Simulation summary

At the PBEsol level, Sc3InGa2N6 (scandium indium gallium nitride) (space group C2/m) (remark: doubtful: it includes the strain energy of another functional's geometry) shows an E_form of -0.99 eV/atom.

According to PBEsol, CoNi3Si8 (cobalt nickel silicide) (space group Pmmm) has an E_form of -0.51 eV/atom.

According to LDA, ordered Hf2AsO2Br0.5Cl0.5 (space group P1) (remark: doubtful: it includes the strain energy of another functional's geometry) has an E_form of -2.47 eV/atom.

According to MACE-MPA-0 (machine-learned potential), distrontium nitride (space group R-3m) has an E_form of -0.59 eV/atom.

According to PET-OMAD-S (machine-learned potential), NbWMoSi6 (niobium tungsten molybdenum silicide) (space group Fmm2) has an E_form of -0.53 eV/atom.

According to PBE+D3(BJ), TaWS4 (tantalum tungsten sulfide) (space group Pmma) has an E_form of -1.06 eV/atom.

According to PET-OMAD-S (machine-learned potential), Al6As3SbP2 (space group Cm) has an E_form of -0.41 eV/atom.

At the AM05 level, rutile ruthenium oxide (remark: doubtful: it includes the strain energy of another functional's geometry) shows an E_form of -1.07 eV/atom. In experiments on it, the formation enthalpy is -1.054 eV/atom (tetragonal, 298 K).

At the SevenNet-0+D3(BJ) (machine-learned potential) level, a nanosheet of Mg4H2O5 (space group P-3m1) (layer count 1) shows an E_form of -2.36 eV/atom.

At the r2SCAN+SOC level, the Th-Al-Pt compound ThAl2Pt (space group Cmcm) shows an E_form of -0.89 eV/atom.

According to PBE+D3, a nanosheet of ordered Mg0.5Zn0.5Cl2 (space group C2/m) (layer count 1) has an E_form of -1.51 eV/atom.

At the r2SCAN level, CdZrCSe (space group P3m1) (remark: doubtful: it includes the strain energy of another functional's geometry) shows an E_form of -0.09 eV/atom.

According to LDA, CsKO (space group F-43m) has an E_form of -1.23 eV/atom.

According to optB86b-vdW, ZrSnS2Se2 (space group P2/m) (remark: doubtful: it includes the strain energy of another functional's geometry) has an E_form of -0.95 eV/atom.

According to vdW-DF2, Cs2SnBr2I4 (space group I4/mmm) (remark: doubtful: it includes the strain energy of another functional's geometry) has an E_form of -1.45 eV/atom.

At the PBEsol level, β-InGaO3 (remark: doubtful: it includes the strain energy of another functional's geometry) shows an E_form of -1.74 eV/atom.

According to PET-MAD-S 1.6 (machine-learned potential), SrCa2F6 (strontium calcium fluoride) (space group P-3m1) has an E_form of -4.26 eV/atom.

According to r2SCAN, HfSnW2O10 (hafnium tin tungsten oxide) (space group Pm) has an E_form of -2.39 eV/atom.

According to PET-OMat-S (machine-learned potential), the Rh-Ag compound RhAg3 (space group Cmmm) has an E_form of 0.17 eV/atom.

At the r2SCAN level, Sc2TaNbO8 (space group P2) (remark: doubtful: it includes the strain energy of another functional's geometry) shows an E_form of -3.46 eV/atom.

According to PET-MAD-S 1.6 (machine-learned potential), ZrSn3GeC3 (space group R3m) has an E_form of 0.56 eV/atom.

At the PBEsol level, the Fe-Co-Ni compound Fe2CoNi (space group P4/mmm) shows an E_form of 0.01 eV/atom.

At the PBE level, ordered Ba0.5Sr0.5Cd2P2 (space group C2/m) (remark: doubtful: it includes the strain energy of another functional's geometry) shows an E_form of -0.59 eV/atom.

According to SevenNet-l3i5 (machine-learned potential), a nanosheet of CuSnO2 (copper tin oxide) (space group P4mm) (layer count 1) (remark: doubtful: it includes the strain energy of another functional's geometry) has an E_form of -0.83 eV/atom.

According to PET-OMat-S (machine-learned potential), Ir2NiSi6 (space group I4/mmm) has an E_form of -0.46 eV/atom.

At the PBE level, ordered Ga0.2Al0.8P0.2As0.8 (space group R3m) shows an E_form of -0.48 eV/atom.

At the PBE+D3 level, ordered Na0.5Li0.5Ag3I4 (space group F-43m) (remark: doubtful: it includes the strain energy of another functional's geometry) shows an E_form of -0.65 eV/atom.

At the MACE-MPA-0+D3(BJ) (machine-learned potential) level, Sb8S6TeSe5 (space group Pm) shows an E_form of -0.31 eV/atom.

According to MACE-MPA-0 (machine-learned potential), LaBiPb2 (space group P4/mmm) has an E_form of -0.50 eV/atom.

According to SevenNet-l3i5+D3(BJ) (machine-learned potential), germanium oxide (space group P6_422) has an E_form of -1.57 eV/atom. In the lab, GeO2 (phase not stated) shows a formation enthalpy of -131.7 kcal/mol (298 K).

At the AM05 level, fluorite-type cobalt disilicide (remark: doubtful: it includes the strain energy of another functional's geometry) shows an E_form of -0.61 eV/atom. When it is measured, the formation enthalpy is -0.3552 eV/atom.

At the PBE level, Pt3ZnS6 (platinum zinc sulfide) (space group Cmmm) shows an E_form of -0.33 eV/atom.